compound & case & theory & remark & quadrupole coupling C_Q of ⁷¹Ga [MHz] & field-gradient asymmetry η \\
\hline
amorphous InGaZnO$_4$ quenched at 3 K/ps & Ga atom (bonded to 5 O; 3.96 Å from the defect) at an O vacancy holding one H (charge -1; as H on metal; the missing O was bonded to 1 In, 1 Ga and 2 Zn; nearest metals Ga at 1.7 Å, Zn at 1.9 Å, In at 2.4 Å, Zn at 2.5 Å and Ga at 3.5 Å) & r²SCAN & such values missed their lab check; a learned potential made the glass; it may ionize in a larger cell; metals trap two of the electrons, and in HSE06 such forms are almost never as stable as charge +1 & 15.6 & 0.40 \\